DFT results

1. tetragonal Au₄Nb (I4/m): GGA-PBEsol (remark: without LO-TO splitting) top optical phonon 166 cm-1
2. cubic BNbO₄ (F-43m): GGA-PBEsol (remark: without LO-TO splitting) top optical phonon 1116 cm-1
3. tetragonal Co₂LaPSi (I4mm): r²SCAN (remark: without LO-TO splitting) top optical phonon 374 cm-1
4. tetragonal Au₅Cs₄K (P4/mmm): GGA-PBEsol (remark: without LO-TO splitting) top optical phonon 123 cm-1
5. tetragonal AgCoCu₄ (P4mm): EAM (force field) (remark: without LO-TO splitting) top optical phonon 266 cm-1
6. tetragonal CsCuF₃ (P4/mbm): SevenNet-0 (machine-learned potential) (remark: without LO-TO splitting) top optical phonon 499 cm-1
7. orthorhombic Co₂IrW (Cmcm): GGA-PBEsol (remark: without LO-TO splitting) top optical phonon 279 cm-1
8. orthorhombic AgAu₈In₂ (Immm): GGA-PBEsol (remark: without LO-TO splitting) top optical phonon 154 cm-1
9. orthorhombic GeNi₂SiTi₂ (Pmc2₁): MACE-MPA-0 (machine-learned potential) (remark: without LO-TO splitting) top optical phonon 378 cm-1
10. monoclinic lanthanum dititanate (C2/m): MACE-MPA-0 (machine-learned potential) (remark: without LO-TO splitting) top optical phonon 785 cm-1
11. rhombohedral BaSb₂Th (R-3m): GGA-PBEsol (remark: without LO-TO splitting) top optical phonon 124 cm-1
12. rhombohedral CoFe₃Mn₃ (R3m): PET-OMat-S (machine-learned potential) (remark: not the ground state; without LO-TO splitting) top optical phonon 264 cm-1
13. rhombohedral Co₃Mn₃Si₂ (R3m): PET-OMat-S (machine-learned potential) (remark: without LO-TO splitting) top optical phonon 332 cm-1
14. tetragonal PtTa (P4/nmm): GGA-PBEsol (remark: without LO-TO splitting) top optical phonon 181 cm-1
15. tetragonal Fe₂Ni₃Pt₅ (P4/mmm): EAM (force field) (remark: without LO-TO splitting) top optical phonon 242 cm-1
16. rhombohedral CoFe₂Mn₂ (R3m): SevenNet-l3i5 (machine-learned potential) (remark: without LO-TO splitting) top optical phonon 563 cm-1
17. Sc3Pd2Cu (P4/mmm): SevenNet-l3i5 (machine-learned potential) (remark: without LO-TO splitting) top optical phonon 238 cm-1
18. Pd2NiTe4 (C2/m): PET-OMat-S (machine-learned potential) (remark: without LO-TO splitting) top optical phonon 163 cm-1
19. tetragonal Hf₂Sn (I4/mmm): PET-OMAD-S (machine-learned potential) (remark: without LO-TO splitting) top optical phonon 154 cm-1
20. rhombohedral AlCu₃Ni (R3m): GGA-PBEsol (remark: without LO-TO splitting) top optical phonon 317 cm-1
21. IrPt8 (I4/mmm): PET-MAD-S 1.6 (machine-learned potential) (remark: without LO-TO splitting) top optical phonon 159 cm-1
22. tetragonal Al₄HfTi₂ (I4/mmm): GGA-PBEsol (remark: without LO-TO splitting) top optical phonon 415 cm-1
23. tetragonal CN₂Nb₂Ti (I4/mmm): GGA-PBEsol (remark: without LO-TO splitting) top optical phonon 726 cm-1
24. tetragonal Fe₅ScTa₄ (P4/mmm): GGA-PBEsol (remark: without LO-TO splitting) top optical phonon 282 cm-1